First-principles data

With r2SCAN molecular dynamics, we obtain for the recoil ejection of AlF3 from the surface of fluorinated α-Al2O3(0001), with 15.3 bridging F per nm² (kick along the outward normal to the group AlF3 as a whole with ligands that it shared with its neighbours, which has 3 Al-O and 3 F-Al bonds to the surface and whose Al lies 0.84 Å below the highest atom, 1.37 nm² cell at 0 K, one trajectory after a recoil of 6.572 eV) (remark: may be off, as the trajectory didn't conserve energy well) a magnetic moment within the AlF3's atomic spheres (at 15.09 fs) of 0.00 μB, a magnetic moment within the AlF3's atomic spheres (at 37.54 fs) of 0.00 μB, a magnetic moment within the AlF3's atomic spheres (at 79.54 fs) of 0.00 μB, a magnetic moment within the AlF3's atomic spheres (at 145.54 fs) of 0.00 μB and a magnetic moment within the AlF3's atomic spheres (at 223.53 fs) of 0.00 μB.